Calculated properties

Crystal & Space group & System & Theory & Remark & Result \\
\hline
ordered HgSe$_{0.25}$S$_{0.75}$ & R3m, rhombohedral & temperature: 300, mass of: Hg, mass: 112.4 & Boltzmann equation in the hybrid HSE06, with Hg's mass set to 112.4 & without scattering by electrons; metallic, and in good metals electrons carry most of the heat; the lattice part leaves out scattering by electrons, so may be too high & κ$_{L}$ along b at room temperature (BTE, HSE06, one element's mass modified) 1.49 W/m·K; c-axis κ$_{L}$ at room temperature (HSE06, phonon BTE, one element's mass modified) 1.66 W/m·K \\
Nb$_{2}$Sr$_{3}$O$_{8}$ & R-3, rhombohedral & - & hybrid DFT (HSE06) & - & calculated E$_{g}$^dir 6.25 eV \\
PtCaGe(201) & Pnma, orthorhombic & - & DFT (r2SCAN) & - & E$_{surf}$ 1.02 J/m² \\
In$_{2}$F$_{3}$ & C2/m, monoclinic & - & DFT (r2SCAN) & - & ρ 5.29 g/cc; E$_{compound}$ − E$_{competing}$ phases 1 meV/atom; E$_{coh}$ 3.73 eV atom⁻¹ \\
InTeS & P2$_{1}$/c, monoclinic & - & hybrid DFT (HSE06) & - & calculated E$_{g}$^dir 1.04 eV \\
ZrSi2-type hafnium digermanide & - & - & r²SCAN+rVV10 & - & shear modulus 78 GPa; Young's modulus of elasticity 194 GPa \\
ZnLaCsTe$_{3}$ & Cmcm, orthorhombic & - & DFT (r2SCAN) & - & ΔE$_{f}$ -1.38 eV atom⁻¹ \\
Sr2NiIrO6 & I4/m & - & DFT (r2SCAN) & - & calculated band-gap energy 0.70 eV \\
Nb$_{4}$Ca$_{3}$O$_{12}$F$_{2}$ & R-3m, rhombohedral & - & DFT (r2SCAN) & - & ρ 4.23 g/cc; E$_{compound}$ − E$_{competing}$ phases 39 meV/atom; E$_{coh}$ 6.48 eV atom⁻¹ \\
Ti$_{4}$CO & I4$_{1}$md, tetragonal & - & DFT (r2SCAN) & - & shear modulus 107 GPa; Young's modulus of elasticity 272 GPa \\
LiMgAsO4 & Pnma & temperature: 300, mass of: Li, mass: 24.3 & Boltzmann equation in r²SCAN+U, with Li's mass set to 24.3 & - & average lattice thermal conductivity at room temperature (BTE, r2SCAN+U) with the atomic mass of one element changed 2.42 W/m·K; largest eigenvalue of the κ$_{l}$ tensor at room temperature (Peierls–Boltzmann equation, r2SCAN+U, mass of one species rescaled) 2.81 W/m·K; minimum over directions of the lattice thermal conductivity κ$_{l}$ at room temperature from r2SCAN+U Boltzmann transport with mass substitution on one element 1.81 W/m·K; r²SCAN+U Boltzmann-transport phonon thermal conductivity anisotropy factor (maximum/minimum) at room temperature with one element's atomic mass altered 1.56; average isotopically pure lattice thermal conductivity at room temperature (BTE, r2SCAN+U, atomic mass of one element modified) 2.44 W/m·K; r2SCAN+U BTE mode-averaged phonon linewidth normalized by frequency at room temperature with mass substitution on one element 5.31 % \\
WAl$_{2}$O$_{6}$ & P4$_{2}$/mnm, tetragonal & - & DFT (r2SCAN) & - & ρ 6.40 g/cc; E$_{compound}$ − E$_{competing}$ phases 13 meV/atom; E$_{coh}$ 6.43 eV atom⁻¹ \\